First-principles data

r2SCAN gives La$_{2}$O$_{3}$ (space group P$\bar{3}$m1) (A-type structure, in tension along [0001], other stresses relaxed) a La-O bond length (most elongated bond of this type) under a tensile strain of 0% of 2.449 Å, a La-O bond length (most elongated bond of this type) under a tensile strain of 1% of 2.464 Å, a La-O bond length (most elongated bond of this type) under a tensile strain of 2.5% of 2.488 Å, a La-O bond length (most elongated bond of this type) under a tensile strain of 5% of 2.535 Å, a La-O bond length (most elongated bond of this type) under a tensile strain of 7.5% of 2.590 Å and a La-O bond length (most elongated bond of this type) under a tensile strain of 10% of 2.663 Å.